First-principles data

Within r2SCAN+U+rVV10, Mn3PdO8 [#166] (calculated at 300 K) is found to have a median velocity of phonons carrying heat along the best-conducting direction of 3.7 km/s and a median relaxation time τ of the heat carriers in the direction of maximum thermal conductivity of 23 ps.